DFT results

1. nitrogen vacancy near the a-Al2O3/a-Si3N4 interface, 2-coordinated site (all Si) in amorphous Si3N4, 4.1 Å away from interface 2: TASK (remark: one site in one model; one charge is only metastable; the glass itself may hold the carrier; its rebonding leaves an atom further out short of a bond; not converged with the cell's size; the same calculation in HSE06 missed its lab check) transition level above valence band of amorphous Si3N4 (+3/+1) -0.18 eV